Calculated properties

- RuO4 adsorbate on a clean GaAs(110) substrate, coverage 0.74 per nm², intact: RPBE-D3//r²SCAN+rVV10 (remark: the same calculation in r2SCAN+rVV10 missed its lab check; partly dissociated, with a bond stretched by over 18%; a bond of the surface opens) E_ad (negative values indicate attraction to the surface) -1.71 eV
- octafluorocyclobutane adsorbed on Si(111), with one Cl on each top Si atom, coverage 0.87 per nm², intact: HSE06-D3//r²SCAN+rVV10 (remark: not checked against measurements) E_ad (negative values indicate attraction to the surface) -0.21 eV